At the B3LYP-D4/C-PCM with 12 explicit outer waters level, [WO$_2$(C$_6$H$_6$O$_7$)(OH)]- (solvent: water) (octahedral, singlet, ligand bound by 1 alcohol O and 2 carboxyl O, protonated at carboxyl O ×2; ligand, in any protonation state: citrate) shows a mean bond length from W to the ligand's alcohol O of 1.956 Å, a W–O(ligand carboxyl) bond distance (mean) of 2.270 Å, an average tungsten–oxo bond length of 1.757 Å, a mean W–O(hydroxo) distance of 1.896 Å, a no. of H-bonds donated to outer H₂O of 3 and a number of H-bonds accepted from outer-shell waters of 8.